Computed values

We ran DFT-r2SCAN on O₁₄Os₃Sn₁₅ (Cm) and found that its electrons per atom (filled shells, O 2p) is 5.0 and its band centre from the valence band top (filled shells, O 2p) is -4.08 eV.